{"compound": "Pu(SeO3)2 (plutonium(IV) selenite)", "space_group": "P21/c", "method": "r²SCAN shifted to the HSE06 gap", "refractive index approximately perpendicular to (001) at a wavelength of 589 nm": 2.05, "refractive index at 589 nm in a direction 3° from the a axis": 2.15, "n_b(589 nm)": 2.15}